Formula & Space group & Case & Functional & Remark & Result \\
\hline
In4Ga4SbAs3Bi4 & R3m, no. 160 & - & PBE+D3 & - & density of states within about 0.4 eV of the Fermi energy 0.144 states/eV per atom \\
phenacite-type germanium nitride & - & (0001) face, 6.2 Å film & PBE & doubtful: it includes the strain energy of another functional's geometry & γ_surf 1.87 J m⁻² \\
Zn2BeS2Te & Imm2, no. 44 & neutral vacant Te site (VTe), 30-atom cell & PBE & - & mean outward displacement of first-shell atoms from the defect site -0.130 angstrom; largest displacement magnitude among host-lattice atoms 0.738 angstrom \\
ordered TiGa0.5Al0.5 & Cmmm, no. 65 & neutral vacant Al site (VAl), under +0.75% of biaxial strain in the (100) plane ({100} on the underlying tetragonal axes), 32-atom cell & PBEsol & - & density of states within about 0.4 eV of the Fermi energy 0.863 states/eV per atom \\